Relaxed structures from a DFT study of Mo vacancy in MoSi2 (I4/mmm)

They can include metastable forms and reference structures, such as a clean host or a free molecule. Learned potentials proposed many of the starting structures, and made any amorphous part.

A periodic cell (Mo99Si200), relaxed in r2SCAN:
299
Lattice="0 0 15.6363 0 -16.0089 0 16.0089 0 0" pbc="T T T"
Mo 3.277 -12.783 0.035
Mo 6.421 -12.803 0.006
Mo 9.643 -12.804 0.001
Mo 12.876 -12.789 0.009
Mo 15.992 -9.673 0.009
Mo 6.407 -9.603 0.001
Mo 9.606 -9.598 0.003
Mo 12.788 -9.585 0.001
Mo -0.002 -6.439 0.001
Mo 6.401 -6.401 0
Mo 9.598 -6.394 0.001
Mo 12.801 -6.403 0.003
Mo 3.202 -3.199 0
Mo 9.604 -3.197 0
Mo 12.807 -3.204 0.001
Mo 16.006 -3.218 0.006
Mo 15.986 -0.073 0.035
Mo 6.403 0.001 0
Si 15.767 -12.563 0.073
Si 1.592 -14.397 1.105
Si 14.372 -14.51 1.305
Si 4.799 -14.409 1.284
Si 8.006 -14.411 1.286
Si 11.206 -14.419 1.287
Si 1.705 -11.168 1.305
Si 4.811 -11.202 1.296
Si 8.006 -11.206 1.289
Si 11.188 -11.193 1.294
Si 1.614 -8.003 1.287
Si 4.806 -8.004 1.283
Si 7.998 -7.997 1.288
Si 11.18 -7.977 1.292
Si 14.396 -7.985 1.294
Si 1.605 -4.803 1.286
Si 4.802 -4.798 1.283
Si 7.994 -4.791 1.286
Si 11.2 -4.795 1.288
Si 14.409 -4.803 1.289
Si 1.603 -1.595 1.284
Si 4.787 -1.584 1.269
Si 8.001 -1.599 1.283
Si 11.207 -1.602 1.283
Si 14.405 -1.608 1.296
Si 14.274 -11.071 1.35
Si 3.181 -15.987 2.59
Si 3.21 -12.822 2.604
Si 6.405 -12.808 2.623
Si 9.605 -12.809 2.622
Si 12.798 -12.817 2.622
Si 0.012 -9.594 2.622
Si 3.22 -9.596 2.628
Si 6.407 -9.602 2.622
Si 9.595 -9.597 2.623
Si 12.766 -9.563 2.646
Si 0.003 -6.402 2.622
Si 3.206 -6.399 2.619
Si 6.4 -6.398 2.62
Si 9.594 -6.391 2.623
Si 12.801 -6.391 2.623
Si 0.002 -3.202 2.623
Si 3.203 -3.197 2.616
Si 6.395 -3.192 2.616
Si 9.601 -3.197 2.621
Si 12.805 -3.204 2.622
Si 0.017 -0.007 2.604
Si 6.401 0 2.616
Si 9.602 -0.002 2.619
Si 12.799 -0.017 2.628
Si 0.009 -12.815 2.654
Mo 1.591 -14.397 3.885
Mo 4.8 -14.411 3.913
Mo 8.007 -14.407 3.908
Mo 11.212 -14.406 3.907
Mo 14.414 -14.405 3.896
Mo 1.599 -11.211 3.896
Mo 4.807 -11.201 3.919
Mo 8.007 -11.205 3.91
Mo 11.207 -11.203 3.908
Mo 14.409 -11.205 3.891
Mo 1.601 -8.009 3.907
Mo 4.802 -8.003 3.909
Mo 8.001 -8 3.911
Mo 11.198 -7.995 3.912
Mo 14.406 -8.004 3.908
Mo 1.602 -4.804 3.908
Mo 4.8 -4.8 3.908
Mo 7.999 -4.796 3.909
Mo 11.203 -4.798 3.911
Mo 14.409 -4.804 3.91
Mo 1.605 -1.597 3.913
Mo 4.794 -1.591 3.903
Mo 8.003 -1.597 3.908
Mo 11.207 -1.598 3.909
Mo 14.404 -1.604 3.919
Si 3.2 -16.006 5.193
Si 3.21 -12.806 5.194
Si 6.404 -12.809 5.197
Si 9.603 -12.807 5.198
Si 12.799 -12.805 5.197
Si 16.007 -12.804 5.204
Si -0.001 -9.596 5.197
Si 3.207 -9.604 5.201
Si 6.403 -9.605 5.2
Si 9.599 -9.601 5.199
Si 12.8 -9.597 5.201
Si 0.002 -6.399 5.198
Si 3.204 -6.402 5.198
Si 6.402 -6.399 5.198
Si 9.595 -6.392 5.199
Si 12.804 -6.396 5.199
Si 0.003 -3.201 5.197
Si 3.203 -3.198 5.195
Si 6.398 -3.195 5.194
Si 9.602 -3.198 5.198
Si 12.808 -3.2 5.2
Si 0 -0.007 5.194
Si 6.402 0.001 5.195
Si 9.605 -0.001 5.198
Si 12.808 -0.003 5.201
Si 1.599 -14.405 6.514
Si 4.806 -14.411 6.534
Si 8.007 -14.409 6.53
Si 11.206 -14.409 6.531
Si 14.403 -14.409 6.53
Si 1.603 -11.2 6.53
Si 4.805 -11.207 6.532
Si 8.005 -11.206 6.531
Si 11.2 -11.202 6.529
Si 14.4 -11.197 6.52
Si 1.604 -8.003 6.531
Si 4.803 -8.004 6.533
Si 8.001 -8 6.531
Si 11.195 -7.992 6.528
Si 14.405 -7.997 6.529
Si 1.604 -4.804 6.53
Si 4.803 -4.801 6.53
Si 8 -4.797 6.531
Si 11.203 -4.797 6.531
Si 14.409 -4.801 6.531
Si 1.605 -1.603 6.534
Si 4.802 -1.599 6.532
Si 8.004 -1.599 6.53
Si 11.207 -1.6 6.533
Si 14.411 -1.602 6.532
Mo 0.009 -16.003 7.837
Mo 9.613 -16.006 7.819
Mo 12.816 -16.005 7.822
Mo 3.197 -12.814 7.837
Mo 6.406 -12.806 7.817
Mo 9.609 -12.807 7.819
Mo 12.804 -12.803 7.808
Mo 15.996 -12.792 7.82
Mo 3.199 -9.613 7.822
Mo 6.402 -9.607 7.821
Mo 9.602 -9.601 7.817
Mo 12.793 -9.589 7.805
Mo 16.006 -9.601 7.808
Mo 0.001 -6.406 7.819
Mo 3.2 -6.409 7.819
Mo 6.401 -6.404 7.819
Mo 9.601 -6.398 7.817
Mo 12.805 -6.399 7.817
Mo 0.001 -3.202 7.817
Mo 3.204 -3.203 7.812
Mo 6.404 -3.201 7.817
Mo 9.608 -3.198 7.819
Mo 12.81 -3.199 7.821
Mo 6.407 -0.001 7.812
Mo 3.192 -15.998 7.85
Si 1.591 -14.397 9.065
Si 4.822 -14.419 9.118
Si 8.009 -14.412 9.106
Si 11.214 -14.407 9.11
Si 14.402 -14.407 9.111
Si 1.602 -11.199 9.111
Si 4.814 -11.2 9.108
Si 8.009 -11.204 9.107
Si 11.199 -11.2 9.106
Si 14.35 -11.147 9.073
Si 1.602 -8.011 9.11
Si 4.799 -8.011 9.113
Si 8.001 -8.002 9.108
Si 11.198 -7.995 9.106
Si 14.403 -7.996 9.106
Si 1.606 -4.806 9.106
Si 4.806 -4.809 9.107
Si 8 -4.797 9.108
Si 11.205 -4.798 9.108
Si 14.408 -4.805 9.107
Si 1.613 -1.618 9.118
Si 4.809 -1.606 9.109
Si 8.012 -1.603 9.107
Si 11.214 -1.596 9.113
Si 14.403 -1.611 9.108
Si 9.62 -16.006 10.443
Si 3.277 -12.789 10.444
Si 6.421 -12.806 10.435
Si 9.612 -12.807 10.441
Si 12.814 -12.796 10.438
Si 15.807 -12.604 10.387
Si 6.405 -9.608 10.447
Si 9.604 -9.602 10.441
Si 12.801 -9.598 10.436
Si 15.999 -9.611 10.438
Si 0.001 -6.409 10.441
Si 3.201 -6.417 10.443
Si 6.401 -6.405 10.442
Si 9.597 -6.394 10.437
Si 12.806 -6.4 10.441
Si 0 -3.218 10.435
Si 3.223 -3.216 10.435
Si 6.396 -3.192 10.446
Si 9.608 -3.198 10.442
Si 12.811 -3.201 10.447
Si 15.992 -0.074 10.444
Si 6.42 -0.02 10.435
Si 12.851 -15.995 10.46
Si 3.189 -9.648 10.46
Si 3.251 -0.048 10.509
Si 1.236 -14.041 11.532
Mo 4.849 -14.414 11.712
Mo 8.014 -14.409 11.726
Mo 11.25 -14.401 11.732
Mo 14.481 -14.386 11.725
Mo 1.58 -11.278 11.725
Mo 4.81 -11.217 11.739
Mo 8.007 -11.207 11.73
Mo 11.196 -11.205 11.732
Mo 14.334 -11.131 11.692
Mo 1.595 -8.047 11.732
Mo 4.798 -8.016 11.73
Mo 8.002 -8.002 11.727
Mo 11.195 -7.992 11.725
Mo 14.409 -7.993 11.732
Mo 1.603 -4.811 11.726
Mo 4.8 -4.817 11.729
Mo 8.004 -4.801 11.727
Mo 11.206 -4.799 11.727
Mo 14.41 -4.804 11.73
Mo 1.608 -1.646 11.712
Mo 4.833 -1.63 11.709
Mo 8.02 -1.597 11.729
Mo 11.219 -1.595 11.73
Mo 14.42 -1.606 11.739
Si 2.927 -15.733 13.002
Si 6.423 -12.808 13.022
Si 9.618 -12.807 13.012
Si 12.882 -12.801 13.015
Si 16.005 -9.679 13.015
Si 3.205 -9.635 13.025
Si 6.41 -9.603 13.018
Si 9.599 -9.601 13.014
Si 12.754 -9.55 13.001
Si 0.002 -6.415 13.012
Si 3.203 -6.413 13.015
Si 6.399 -6.403 13.014
Si 9.596 -6.392 13.013
Si 12.804 -6.396 13.014
Si 0.002 -3.22 13.022
Si 3.218 -3.19 13.015
Si 6.408 -3.205 13.017
Si 9.606 -3.196 13.014
Si 12.806 -3.207 13.018
Si 6.393 -0.015 13.015
Si 9.617 0.001 13.015
Si 12.838 -0.001 13.025
Si 3.274 -12.909 13.053
Si 0.103 -0.071 13.053
Mo 1.06 -13.865 13.929
Si 4.81 -14.428 14.337
Si 8.009 -14.413 14.348
Si 11.227 -14.409 14.344
Si 14.473 -14.383 14.338
Si 1.577 -11.27 14.338
Si 4.809 -11.216 14.345
Si 11.2 -11.2 14.338
Si 14.283 -11.08 14.273
Si 1.604 -8.023 14.344
Si 4.808 -8.003 14.347
Si 7.999 -7.997 14.349
Si 11.18 -7.976 14.347
Si 14.403 -7.997 14.338
Si 1.607 -4.806 14.348
Si 4.8 -4.798 14.346
Si 7.998 -4.795 14.348
Si 11.201 -4.796 14.349
Si 1.622 -1.607 14.337
Si 4.77 -1.567 14.322
Si 8.002 -1.596 14.346
Si 11.206 -1.605 14.347
Si 14.42 -1.606 14.345
Si 8.009 -11.205 14.35
Si 14.409 -4.806 14.35
Mo 3.168 -15.974 15.581
Mo 9.61 -16.003 15.634
Mo 12.807 -16.005 15.628
Mo 3.199 -9.604 15.628
Mo 3.197 -6.407 15.634
Mo 6.397 -3.194 15.632

A periodic cell (Mo99Si200), relaxed in r2SCAN:
299
Lattice="0 0 15.6363 0 -16.0089 0 16.0089 0 0" pbc="T T T"
Mo 9.611 -16.005 -0.001
Mo 3.303 -12.774 0.048
Mo 6.428 -12.802 0.006
Mo 9.641 -12.804 0
Mo 12.873 -12.788 0.011
Mo 15.991 -9.67 0.011
Mo 3.203 -9.6 0
Mo 6.409 -9.6 0.001
Mo 9.607 -9.599 0.001
Mo 12.787 -9.584 0.004
Mo 3.2 -6.407 -0.001
Mo 6.401 -6.399 -0.001
Mo 9.598 -6.395 0
Mo 12.802 -6.403 0.001
Mo 16.007 -6.438 0
Mo 3.203 -3.207 0.001
Mo 9.603 -3.198 -0.001
Mo 12.803 -3.205 0.001
Mo 16.005 -3.225 0.006
Mo 15.977 -0.1 0.048
Mo 6.41 0.001 0.001
Mo 12.803 0 0
Si 15.757 -12.554 0.174
Si 1.595 -14.4 1.114
Si 14.365 -14.511 1.329
Si 4.805 -14.412 1.291
Si 8.006 -14.411 1.288
Si 11.203 -14.419 1.292
Si 1.705 -11.162 1.329
Si 4.825 -11.197 1.304
Si 8.007 -11.204 1.29
Si 11.187 -11.195 1.298
Si 1.613 -8 1.292
Si 4.81 -8 1.287
Si 7.999 -7.996 1.288
Si 11.18 -7.977 1.294
Si 14.399 -7.984 1.298
Si 1.605 -4.803 1.288
Si 4.803 -4.796 1.286
Si 7.996 -4.793 1.286
Si 11.199 -4.796 1.288
Si 14.407 -4.803 1.29
Si 1.606 -1.602 1.291
Si 4.79 -1.587 1.274
Si 8 -1.6 1.286
Si 11.203 -1.607 1.287
Si 14.4 -1.622 1.304
Si 14.265 -11.062 1.369
Si 3.192 -15.997 2.594
Si 3.215 -12.819 2.607
Si 6.408 -12.807 2.626
Si 9.605 -12.808 2.625
Si 12.796 -12.819 2.629
Si 0.013 -9.593 2.629
Si 3.224 -9.592 2.634
Si 6.411 -9.599 2.625
Si 9.596 -9.597 2.626
Si 0.003 -6.401 2.625
Si 3.207 -6.399 2.622
Si 6.403 -6.397 2.622
Si 9.595 -6.392 2.625
Si 12.8 -6.393 2.626
Si 0.001 -3.205 2.626
Si 3.205 -3.2 2.618
Si 6.398 -3.194 2.617
Si 9.6 -3.2 2.622
Si 12.802 -3.208 2.625
Si 0.013 -0.012 2.607
Si 6.403 -0.002 2.618
Si 9.602 -0.004 2.622
Si 12.795 -0.021 2.634
Si 0.004 -12.809 2.667
Si 12.762 -9.559 2.652
Mo 1.593 -14.399 3.874
Mo 4.806 -14.41 3.913
Mo 8.009 -14.407 3.91
Mo 11.21 -14.407 3.91
Mo 14.408 -14.409 3.908
Mo 1.603 -11.205 3.908
Mo 4.814 -11.196 3.92
Mo 8.01 -11.204 3.911
Mo 11.208 -11.203 3.911
Mo 14.407 -11.204 3.901
Mo 1.601 -8.007 3.91
Mo 4.805 -8.001 3.912
Mo 8.004 -7.999 3.912
Mo 11.198 -7.995 3.915
Mo 14.406 -8.005 3.911
Mo 1.602 -4.806 3.909
Mo 4.803 -4.801 3.909
Mo 8.001 -4.798 3.91
Mo 11.203 -4.8 3.912
Mo 14.407 -4.807 3.911
Mo 1.605 -1.603 3.913
Mo 4.801 -1.598 3.904
Mo 8.005 -1.599 3.909
Mo 11.204 -1.602 3.912
Mo 14.4 -1.61 3.92
Si 0.003 -12.808 5.205
Si 3.212 -12.807 5.191
Si 6.405 -12.808 5.198
Si 9.602 -12.807 5.201
Si 12.802 -12.807 5.201
Si 0.001 -9.599 5.201
Si 3.211 -9.602 5.202
Si 6.405 -9.604 5.202
Si 9.6 -9.601 5.202
Si 12.802 -9.599 5.208
Si 0.001 -6.399 5.201
Si 3.206 -6.4 5.199
Si 6.404 -6.398 5.2
Si 9.597 -6.394 5.203
Si 12.804 -6.397 5.202
Si 0.002 -3.202 5.198
Si 3.204 -3.199 5.195
Si 6.4 -3.196 5.196
Si 9.601 -3.2 5.2
Si 12.807 -3.202 5.202
Si 0.001 -0.009 5.191
Si 3.202 0.002 5.186
Si 6.402 -0.001 5.195
Si 9.604 -0.003 5.199
Si 12.806 -0.008 5.202
Si 1.607 -14.413 6.518
Si 4.809 -14.411 6.526
Si 8.006 -14.41 6.53
Si 11.205 -14.411 6.532
Si 14.405 -14.414 6.527
Si 1.609 -11.202 6.527
Si 4.806 -11.207 6.534
Si 8.003 -11.206 6.533
Si 11.202 -11.203 6.532
Si 14.406 -11.203 6.532
Si 1.605 -8.002 6.532
Si 4.806 -8.002 6.533
Si 8 -8.002 6.534
Si 11.2 -7.997 6.532
Si 14.406 -7.999 6.532
Si 1.604 -4.802 6.53
Si 4.803 -4.8 6.53
Si 7.999 -4.795 6.533
Si 11.205 -4.797 6.534
Si 14.409 -4.8 6.533
Si 1.605 -1.606 6.526
Si 4.803 -1.6 6.528
Si 8.003 -1.6 6.53
Si 11.205 -1.603 6.533
Si 14.411 -1.603 6.534
Mo 0.01 -16.005 7.816
Mo 3.199 -16.005 7.818
Mo 9.609 -16.007 7.82
Mo 0.003 -12.809 7.815
Mo 3.199 -12.816 7.816
Mo 6.406 -12.807 7.818
Mo 9.609 -12.807 7.821
Mo 12.809 -12.806 7.814
Mo 0 -9.606 7.814
Mo 3.203 -9.607 7.818
Mo 6.401 -9.607 7.823
Mo 9.603 -9.603 7.819
Mo 12.803 -9.6 7.814
Mo 0.001 -6.406 7.821
Mo 3.201 -6.406 7.82
Mo 6.402 -6.402 7.82
Mo 9.601 -6.398 7.819
Mo 12.806 -6.4 7.819
Mo 0.001 -3.203 7.818
Mo 3.204 -3.204 7.813
Mo 6.401 -3.198 7.819
Mo 9.605 -3.199 7.82
Mo 12.811 -3.198 7.823
Mo 6.407 -0.001 7.813
Mo 12.81 0 7.818
Si 1.618 -14.424 9.088
Si 4.812 -14.415 9.104
Si 8.004 -14.411 9.106
Si 11.207 -14.41 9.106
Si 14.401 -14.416 9.101
Si 1.61 -11.197 9.101
Si 4.789 -11.227 9.115
Si 8.003 -11.206 9.107
Si 11.201 -11.203 9.103
Si 14.412 -11.209 9.102
Si 1.605 -8.004 9.106
Si 4.804 -8.005 9.109
Si 8 -8.001 9.108
Si 11.194 -7.991 9.102
Si 14.406 -7.998 9.103
Si 1.605 -4.801 9.106
Si 4.805 -4.801 9.107
Si 8 -4.796 9.108
Si 11.204 -4.797 9.108
Si 14.409 -4.8 9.107
Si 1.609 -1.609 9.105
Si 4.788 -1.585 9.112
Si 8.005 -1.601 9.107
Si 11.208 -1.601 9.109
Si 14.43 -1.585 9.115
Si 0.068 -12.873 10.386
Si 6.405 -12.805 10.435
Si 9.605 -12.806 10.441
Si 12.8 -12.799 10.424
Si 3.211 -9.617 10.437
Si 6.401 -9.608 10.442
Si 9.599 -9.602 10.439
Si 12.774 -9.571 10.414
Si 16.002 -9.597 10.424
Si 0.001 -6.402 10.441
Si 3.205 -6.406 10.441
Si 6.4 -6.402 10.442
Si 9.597 -6.394 10.439
Si 12.805 -6.395 10.439
Si -0.001 -3.202 10.435
Si 3.218 -3.202 10.433
Si 6.396 -3.192 10.443
Si 9.605 -3.197 10.442
Si 12.811 -3.198 10.442
Si 6.406 -0.014 10.433
Si 9.609 -0.002 10.441
Si 12.82 -0.008 10.437
Si 0.058 -15.976 10.462
Si 3.169 -15.975 10.483
Si 3.17 -12.864 10.462
Mo 4.817 -14.413 11.715
Mo 8.004 -14.408 11.727
Mo 11.238 -14.405 11.732
Mo 14.434 -14.412 11.715
Mo 1.606 -11.23 11.715
Mo 4.791 -11.22 11.737
Mo 8.005 -11.207 11.728
Mo 11.205 -11.203 11.726
Mo 14.355 -11.152 11.71
Mo 1.6 -8.035 11.732
Mo 4.801 -8.01 11.728
Mo 8.002 -8.003 11.727
Mo 11.197 -7.994 11.724
Mo 14.407 -8.002 11.726
Mo 1.603 -4.801 11.727
Mo 4.8 -4.806 11.727
Mo 8.001 -4.798 11.727
Mo 11.206 -4.798 11.727
Mo 14.411 -4.801 11.728
Mo 1.607 -1.614 11.715
Mo 4.803 -1.6 11.723
Mo 8.009 -1.596 11.727
Mo 11.213 -1.597 11.728
Mo 14.424 -1.588 11.737
Si 15.84 -12.637 12.75
Si 3.118 -15.923 13.013
Si 3.258 -12.899 13.031
Si 6.414 -12.809 13.021
Si 9.607 -12.809 13.013
Si 12.809 -12.82 13.021
Si 0.015 -9.605 13.021
Si 3.211 -9.625 13.026
Si 6.401 -9.609 13.012
Si 9.595 -9.598 13.012
Si 12.768 -9.565 12.996
Si 0.004 -6.404 13.013
Si 3.204 -6.406 13.014
Si 6.401 -6.4 13.012
Si 9.594 -6.391 13.011
Si 12.802 -6.392 13.012
Si 0.004 -3.211 13.021
Si 3.21 -3.195 13.019
Si 6.398 -3.195 13.012
Si 9.603 -3.198 13.012
Si 12.812 -3.198 13.012
Si 0.093 -0.054 13.031
Si 6.398 -0.006 13.019
Si 9.61 -0.001 13.014
Si 12.828 -0.008 13.026
Si 4.796 -14.416 14.347
Mo 1.05 -13.855 14.257
Si 4.812 -11.219 14.346
Si 8.005 -11.204 14.35
Si 11.192 -11.193 14.342
Si 14.281 -11.078 14.309
Si 4.812 -8.001 14.348
Si 7.999 -7.997 14.347
Si 11.181 -7.977 14.345
Si 14.396 -7.989 14.342
Si 4.802 -4.798 14.347
Si 7.997 -4.793 14.347
Si 11.201 -4.795 14.347
Si 14.407 -4.802 14.35
Si 1.611 -1.593 14.347
Si 4.783 -1.579 14.333
Si 8.002 -1.599 14.347
Si 11.204 -1.609 14.348
Si 14.422 -1.609 14.346
Si 8.007 -14.412 14.351
Si 11.214 -14.419 14.352
Si 14.454 -14.431 14.375
Si 1.626 -11.251 14.374
Si 1.614 -8.011 14.352
Si 1.606 -4.803 14.351
Mo 6.399 -3.196 15.632
Mo 3.202 0.002 15.607

A periodic cell (Mo99Si200), relaxed in r2SCAN:
299
Lattice="0 0 15.6363 0 -16.0089 0 16.0089 0 0" pbc="T T T"
Si 15.999 -12.808 0.021
Mo 3.22 -9.587 0
Mo 6.407 -9.602 -0.001
Mo 9.602 -9.602 -0.001
Mo 12.79 -9.587 0
Mo 3.204 -6.399 -0.001
Mo 6.407 -6.4 0
Mo 9.602 -6.4 0
Mo 12.805 -6.4 -0.001
Mo 3.204 -3.204 -0.001
Mo 6.406 -3.204 0
Mo 9.602 -3.204 0
Mo 12.805 -3.204 -0.001
Mo 3.219 -0.017 0
Mo 6.407 -0.002 -0.001
Mo 9.602 -0.002 -0.001
Mo 12.789 -0.017 0
Si 1.631 -14.436 1.305
Si 4.803 -14.411 1.299
Si 8.004 -14.409 1.289
Si 11.206 -14.412 1.299
Si 14.373 -14.442 1.308
Si 1.632 -11.175 1.305
Si 4.803 -11.201 1.299
Si 8.005 -11.204 1.289
Si 11.206 -11.201 1.299
Si 14.377 -11.174 1.307
Si 1.605 -8.004 1.299
Si 4.815 -7.991 1.291
Si 8.004 -8.001 1.29
Si 11.194 -7.991 1.291
Si 14.404 -8.004 1.299
Si 1.602 -4.802 1.289
Si 4.806 -4.802 1.29
Si 8.004 -4.802 1.29
Si 11.203 -4.802 1.29
Si 14.407 -4.802 1.289
Si 1.605 -1.6 1.299
Si 4.815 -1.613 1.291
Si 8.004 -1.603 1.29
Si 11.193 -1.613 1.291
Si 14.404 -1.601 1.299
Si 6.404 -16.007 2.621
Si 9.604 -16.007 2.621
Si 0 -15.935 2.614
Si 3.129 -12.806 2.614
Si 6.398 -12.806 2.623
Si 9.611 -12.806 2.623
Si 12.88 -12.806 2.615
Si 0 -9.678 2.614
Si 3.213 -9.593 2.623
Si 6.405 -9.606 2.621
Si 9.604 -9.606 2.621
Si 12.795 -9.592 2.624
Si 0 -6.409 2.623
Si 3.201 -6.402 2.621
Si 6.404 -6.402 2.624
Si 9.604 -6.402 2.624
Si 12.808 -6.402 2.621
Si 0 -3.195 2.623
Si 3.2 -3.202 2.621
Si 6.404 -3.202 2.624
Si 9.604 -3.202 2.624
Si 12.808 -3.202 2.621
Si 3.213 -0.011 2.623
Si 12.794 -0.012 2.624
Mo 1.639 -14.445 3.921
Mo 4.809 -14.403 3.905
Mo 8.004 -14.406 3.907
Mo 11.199 -14.403 3.905
Mo 14.37 -14.446 3.922
Mo 1.639 -11.168 3.921
Mo 4.81 -11.209 3.905
Mo 8.005 -11.207 3.907
Mo 11.2 -11.209 3.905
Mo 14.37 -11.167 3.921
Mo 1.597 -7.997 3.905
Mo 4.804 -8.002 3.909
Mo 8.005 -8.004 3.91
Mo 11.204 -8.002 3.909
Mo 14.412 -7.997 3.905
Mo 1.6 -4.802 3.907
Mo 4.802 -4.802 3.91
Mo 8.004 -4.802 3.911
Mo 11.206 -4.802 3.91
Mo 14.409 -4.802 3.907
Mo 1.597 -1.607 3.905
Mo 4.804 -1.602 3.909
Mo 8.004 -1.6 3.91
Mo 11.204 -1.602 3.909
Mo 14.412 -1.607 3.905
Si 0 -12.806 5.051
Si 0 -15.997 5.192
Si 3.179 -15.985 5.192
Si 6.398 -16.003 5.197
Si 9.611 -16.003 5.197
Si 12.83 -15.985 5.192
Si 3.191 -12.806 5.192
Si 6.4 -12.806 5.197
Si 9.609 -12.806 5.197
Si 12.818 -12.806 5.192
Si 0 -9.615 5.192
Si 3.179 -9.627 5.192
Si 6.398 -9.609 5.196
Si 9.611 -9.609 5.197
Si 12.83 -9.627 5.192
Si 0 -6.406 5.197
Si 3.197 -6.408 5.197
Si 6.403 -6.403 5.2
Si 9.606 -6.403 5.2
Si 12.812 -6.408 5.197
Si 0 -3.198 5.197
Si 3.197 -3.195 5.196
Si 6.403 -3.2 5.2
Si 9.606 -3.201 5.2
Si 12.812 -3.196 5.197
Si 1.586 -14.392 6.514
Si 4.796 -14.406 6.526
Si 8.004 -14.407 6.528
Si 11.212 -14.406 6.527
Si 14.423 -14.393 6.515
Si 1.586 -11.22 6.514
Si 4.796 -11.206 6.526
Si 8.004 -11.206 6.527
Si 11.212 -11.207 6.526
Si 14.423 -11.22 6.514
Si 1.6 -8.01 6.526
Si 4.798 -8.008 6.526
Si 8.004 -8.007 6.528
Si 11.211 -8.008 6.526
Si 14.409 -8.01 6.526
Si 1.6 -4.802 6.527
Si 4.8 -4.802 6.528
Si 8.004 -4.802 6.529
Si 11.209 -4.802 6.528
Si 14.409 -4.802 6.527
Si 1.6 -1.594 6.526
Si 4.798 -1.596 6.526
Si 8.004 -1.597 6.528
Si 11.21 -1.596 6.526
Si 14.409 -1.594 6.527
Mo 0 -16.006 7.83
Mo 6.403 -16.007 7.818
Mo 9.606 -16.007 7.818
Mo 0 -12.806 7.818
Mo 3.2 -12.806 7.83
Mo 6.402 -12.806 7.819
Mo 9.606 -12.806 7.819
Mo 12.809 -12.806 7.83
Mo 0 -9.606 7.83
Mo 3.201 -9.605 7.822
Mo 6.403 -9.605 7.818
Mo 9.606 -9.605 7.818
Mo 12.808 -9.605 7.822
Mo 0 -6.404 7.819
Mo 3.201 -6.403 7.818
Mo 6.403 -6.403 7.818
Mo 9.606 -6.403 7.818
Mo 12.808 -6.403 7.818
Mo 0 -3.2 7.819
Mo 3.201 -3.2 7.818
Mo 6.403 -3.2 7.818
Mo 9.606 -3.2 7.818
Mo 12.808 -3.2 7.818
Mo 3.201 0.001 7.822
Mo 12.807 0.001 7.822
Si 1.602 -14.408 9.105
Si 4.8 -14.407 9.105
Si 8.004 -14.407 9.104
Si 11.208 -14.407 9.105
Si 14.407 -14.408 9.105
Si 1.602 -11.204 9.105
Si 4.801 -11.205 9.105
Si 8.004 -11.205 9.104
Si 11.208 -11.205 9.105
Si 14.407 -11.204 9.105
Si 1.601 -8.006 9.105
Si 4.801 -8.005 9.104
Si 8.004 -8.004 9.104
Si 11.208 -8.005 9.104
Si 14.408 -8.006 9.105
Si 1.601 -4.802 9.104
Si 4.802 -4.802 9.104
Si 8.004 -4.802 9.103
Si 11.207 -4.802 9.104
Si 14.408 -4.802 9.104
Si 1.601 -1.598 9.105
Si 4.801 -1.598 9.104
Si 8.004 -1.6 9.104
Si 11.208 -1.599 9.104
Si 14.408 -1.598 9.105
Si 0 -12.806 10.433
Si 3.206 -12.806 10.442
Si 6.405 -12.806 10.437
Si 9.604 -12.806 10.437
Si 12.803 -12.806 10.442
Si 0 -9.6 10.442
Si 3.202 -9.604 10.438
Si 6.404 -9.604 10.436
Si 9.604 -9.604 10.436
Si 12.807 -9.604 10.438
Si 0 -6.401 10.437
Si 3.202 -6.402 10.436
Si 6.404 -6.402 10.435
Si 9.604 -6.402 10.435
Si 12.806 -6.402 10.436
Si 0 -3.202 10.437
Si 3.202 -3.202 10.436
Si 6.404 -3.202 10.435
Si 9.604 -3.202 10.435
Si 12.806 -3.202 10.436
Si 0 -0.003 10.442
Si 3.202 0.001 10.438
Si 6.404 0 10.436
Si 9.604 0 10.436
Si 12.807 0.001 10.438
Mo 4.803 -14.409 11.727
Mo 8.005 -14.407 11.728
Mo 11.206 -14.409 11.728
Mo 4.803 -11.203 11.727
Mo 8.005 -11.205 11.728
Mo 11.206 -11.204 11.728
Mo 1.603 -8.004 11.727
Mo 4.804 -8.002 11.726
Mo 8.005 -8.002 11.725
Mo 11.204 -8.002 11.726
Mo 14.406 -8.004 11.728
Mo 1.601 -4.802 11.728
Mo 4.804 -4.802 11.725
Mo 8.004 -4.802 11.725
Mo 11.205 -4.802 11.725
Mo 14.408 -4.802 11.728
Mo 1.603 -1.6 11.728
Mo 4.804 -1.602 11.726
Mo 8.004 -1.601 11.725
Mo 11.204 -1.602 11.726
Mo 14.406 -1.6 11.728
Mo 1.595 -14.401 11.76
Mo 14.414 -14.401 11.76
Mo 1.595 -11.212 11.76
Mo 14.415 -11.212 11.76
Si 0 -12.806 12.994
Si 3.22 -12.806 13.024
Si 6.405 -12.806 13.014
Si 9.603 -12.806 13.014
Si 12.789 -12.806 13.024
Si 0 -9.586 13.024
Si 3.219 -9.588 13.01
Si 6.409 -9.6 13.014
Si 9.6 -9.6 13.014
Si 12.79 -9.587 13.009
Si 0 -6.401 13.014
Si 3.206 -6.397 13.014
Si 6.406 -6.4 13.013
Si 9.602 -6.4 13.013
Si 12.803 -6.397 13.014
Si 0 -3.203 13.014
Si 3.206 -3.206 13.014
Si 6.406 -3.204 13.013
Si 9.602 -3.204 13.013
Si 12.802 -3.207 13.014
Si 0 -0.017 13.024
Si 3.219 -0.016 13.01
Si 6.409 -0.004 13.014
Si 9.6 -0.004 13.014
Si 12.79 -0.017 13.009
Si 4.817 -14.423 14.345
Si 8.004 -14.41 14.35
Si 11.192 -14.423 14.346
Si 4.817 -11.19 14.345
Si 8.005 -11.203 14.35
Si 11.192 -11.19 14.346
Si 1.617 -7.989 14.345
Si 8.004 -8.001 14.35
Si 14.393 -7.989 14.346
Si 1.603 -4.802 14.35
Si 4.806 -4.802 14.35
Si 8.004 -4.802 14.348
Si 11.203 -4.802 14.35
Si 14.405 -4.802 14.35
Si 1.617 -1.614 14.346
Si 8.004 -1.603 14.35
Si 14.392 -1.615 14.345
Si 1.679 -14.483 14.362
Si 14.33 -14.485 14.361
Si 1.678 -11.129 14.363
Si 14.331 -11.127 14.361
Si 4.814 -7.992 14.35
Si 11.194 -7.992 14.35
Si 4.814 -1.612 14.35
Si 11.194 -1.612 14.35
Mo 3.206 -12.806 15.625
Mo 6.388 -12.806 15.634
Mo 9.621 -12.806 15.634
Mo 12.806 -12.807 15.626
Mo 0 -9.602 15.626
Mo 0 -6.418 15.634
Mo 0 -3.185 15.634
Mo -0.001 -0.001 15.626
